Crystal & System & Functional & Remark & net growth per cycle of iridium at a deposition temperature of 300 °C [atoms/nm²] & net growth per cycle of iridium at a deposition temperature of 400 °C [atoms/nm²] \\
\hline
thermal-mode ALD Ir on Ir(100) (precursor: IrF6, co-reactant: SiH4) & doses: 10 Pa for 2 s then 100 Pa for 10 s, with 5 s purges & a mean-field microkinetic model on RPBE//rev-vdW-DF2 (worse than guessing on published processes) & this model missed its lab check; some by-products' volatility is assumed; etching; that may be false, as this functional puts deposition too far uphill; etching may be this functional's error & -2.6 & -4.7 \\